DFT results

When an O atom (bonded to 1 In, 1 Ga and 1 Zn; 3.51 Å from the defect) at an O vacancy holding one H (charge -1; as H on metal; the missing O was bonded to 3 In; nearest metals In at 1.9 Å, In at 2.0 Å, In at 2.2 Å, Zn at 3.0 Å and In at 3.1 Å) in amorphous InGaZnO4 is calculated with LAK on r²SCAN geometries (remark: such values missed their lab check; a learned potential made the glass; it may ionize in a larger cell; metals trap two of the electrons, and in HSE06 such forms are almost never as stable as charge +1), the oxygen-17 quadrupolar coupling C_Q is 4.17 MHz.